Formula	Case	Theory	H-N distance at the transition state (a bond that the reaction forms) [Å]	P-N distance at the transition state (a bond that the reaction forms) [Å]	N-H distance at the transition state (a bond that the reaction breaks) [Å]	P-N distance at the transition state (a bond that the reaction breaks) [Å]
β-Si3N4(0001) with 6.0 NH2 and 6.0 NH per nm²	reaction N-H* + P(NMe2)3 → N-P(NMe2)2* + HNMe2 (first ligand exchange), 1.50 nm² cell	r²SCAN+rVV10	1.06	2.27	1.73	1.97